Computed values

According to DFT-PBEsol, PtCo4Rh2(11-20) (R3m, rhombohedral) (3.9 Å slab) has a surface energy of 2.60 J/m².
At the DFT-PBEsol level, Mo_Pt in orthorhombic platinum monosilicide (1-in-16 replacement) shows a substitution energy of 0.69 eV.
According to DFT-PBEsol, Br substituting for Se (site 2 of 2) in Y8GaSe4S3 (R-3m) (1 in 8) has a density of states within about 0.4 eV of the Fermi level of 0.376 states/eV per atom.
According to HSE12s, FeNi3(11-20) (R-3m, rhombohedral) (7.4 Å slab) (remark: doubtful: the run may have ended in a false, metastable or unconverged electronic or spin state) has a net magnetic moment of 1.56 μB per atom.